Computed values

crystal & symmetry & case & method & result \\
\hline
Cs3SO4F & P-43m & - & DFT-PBEsol & cell volume per atom 22.6 Å3/atom \\
TiCo & Pnma & (100) surface, 10.4 Å film & DFT-HSE06 & WF 3.41 eV \\